Computed values

| Compound | Symmetry | Theory | Result |
|---|---|---|---|
| L12 IrMn3 | Pm-3m, No. 221 | r2SCAN | minimum manganese–iridium bond distance d_min 2.70 Å; NN Mn–Mn separation 2.70 Å |
| ZrHf2Sc | Imm2, No. 44 | r2SCAN | minimum scandium–hafnium bond distance d_min 3.14 Å; minimum hafnium–zirconium bond distance d_min 3.15 Å |
| C10H9NO3 | P-1, No. 2 | r²SCAN+rVV10 | minimum hydrogen–nitrogen bond distance d_min 1.03 Å; minimum carbon–hydrogen bond distance d_min 1.08 Å; minimum carbon–oxygen bond distance d_min 1.21 Å; NN C–C separation 1.38 Å |
| Co4YGe2 | P42/mnm, No. 136 | r2SCAN | minimum cobalt–germanium bond distance d_min 2.40 Å; minimum yttrium–germanium bond distance d_min 2.87 Å |